Calculated properties

PBEsol run on Na₂SiTeO₆ in R3, No. 146, substitutional Ta on the Te site (Ta(Te)), sublattice concentration 1/4 finished: calculated largest Eg near the Fermi energy = 3.116 eV, calculated energy of the lowest unoccupied state relative to the highest occupied state = 0.191 eV
r²SCAN run on Y₂MnS₄ in I4₁/amd, No. 141, substitutional In on the Y site (In(Y)), sublattice concentration 1/8 finished: unit cell dimension a = 7.820 Å, c-axis lattice parameter = 11.04 Å, mean distance between the dopant and its 6 nearest neighbours = 2.667 Å, volume change per atom = -0.986 %
PBEsol run on BaZnGa in Pnma, No. 62, neutral Zn vacancy (V(Zn)), 24-site supercell finished: near-Fermi-level density of states (DOS, window half-width ≈ 0.4 eV) = 0.640 states/eV per atom
HSE06 run on Zn₈Se₃Te₅ in P3m1, No. 156, substitutional Sb on the Te site (Sb(Te)) (site 5 of 5), sublattice concentration 1/15 (remark: doubtful: the run may have ended in a false, metastable or unconverged electronic or spin state) finished: calculated largest Eg near the Fermi energy = 1.148 eV, total spin moment ms of the cell = 0.000 Bohr magnetons, maximum local spin moment = 0.000 Bohr magnetons